formula  space group  system  functional  result
WC-type zirconium monosulfide  -  +2% biaxial strain in the (10-10) plane, other dimensions held  GFN1-xTB (tight binding)  density of states within about 0.2 eV of the Fermi energy 1.622 states/eV per atom; average v_F 0.606 10⁵ m/s; strain energy E_s 7.781 meV atom⁻¹; mean in-plane normal stress in the tension-positive convention 2.725 GPa
NbTiHfGe  P4mm  -  PBEsol  density of states within about 0.2 eV of the Fermi energy 0.733 states/eV per atom; average v_F 3.454 10⁵ m/s; isotropic shear modulus μ (Hill approximation) 52.96 GPa; Hill Young's modulus E_H 141.3 GPa; elastic modulus C11 186.7 GPa; elastic modulus C12 133.3 GPa
ZrMoGe2Sb2  P4mm  -  HISS  density of states within about 0.2 eV of the Fermi energy 0.195 states/eV per atom
Zr2CTe  P63/mmc  on the lattice of Zr2BTe  r²SCAN  density of states within about 0.2 eV of the Fermi energy 0.261 states/eV per atom
WMoSi4  Cmmm  -  PBEsol  density of states within about 0.2 eV of the Fermi energy 0.084 states/eV per atom; isotropic shear modulus μ (Hill approximation) 195.6 GPa; Hill Young's modulus E_H 455.6 GPa; Poisson's ratio (Voigt–Reuss–Hill average) 0.164; longitudinal wave speed c_L in a polycrystal 7.731 km s⁻¹; polycrystalline transverse sound velocity 4.899 km s⁻¹
Heusler Co2FeGe  Fm-3m  +1.6% uniaxial strain along [111], other dimensions held  MS0  density of states within about 0.2 eV of the Fermi energy 0.222 states/eV per atom; average v_F 7.138 10⁵ m/s; degree of spin polarisation around E_F 43.53 %; highest spin magnetic moment among all atomic sites 3.052 μB; strain energy E_s 3.458 meV atom⁻¹; tension-positive uniaxial stress 5.722 GPa
YScGe2  Amm2  -  MS-B86bl  density of states within about 0.2 eV of the Fermi energy 0.488 states/eV per atom; average v_F 4.708 10⁵ m/s
La3Sb2Se  P-3m1  -  WC  density of states within about 0.2 eV of the Fermi energy 0.389 states/eV per atom
ruthenium aluminide  I41/amd  -  PBEsol  density of states within about 0.2 eV of the Fermi energy 0.912 states/eV per atom; average v_F 3.342 10⁵ m/s; free-carrier plasma energy averaged over all directions 4.987 eV; ab-plane unscreened plasma frequency 5.427 eV; Drude plasma energy ħω_p along the c axis 3.963 eV; (ρλ)_avg over directions 8.438 10⁻¹⁶ Ω m²
IrPdGe  P63mc  -  optB88-vdW  density of states within about 0.2 eV of the Fermi energy 0.443 states/eV per atom
BaAgOH  P4/nmm  -  r²SCAN  density of states within about 0.2 eV of the Fermi energy 0.091 states/eV per atom
Mo5Ta3  Amm2  -  HSE06  density of states within about 0.2 eV of the Fermi energy 0.463 states/eV per atom